Calculated properties

According to DFT-HSE06, HfTi2Ru3Fe3Ge3 [Imm2] has a calculated energy band gap of 1.38 eV.
At the DFT-HSE06 level, N2Sr2Zn [C2/m, no. 12] shows a calculated energy band gap of 1.13 eV.
At the HSEsol+SOC level, AgCa2Zn3 [R-3m, no. 166] shows a calculated energy band gap of 0.00 eV.
According to DFT-r2SCAN, Cd4MgS5 [I-4m2, no. 119] has a calculated energy band gap of 1.89 eV.